Calculated properties

| compound | symmetry | case | theory | remark | electron effective mass [m_e] |
|---|---|---|---|---|---|
| Pb2CdS2Se | Imm2 | +2.25% shear strain between [001] and [100] | TASK | doubtful | 0.26 |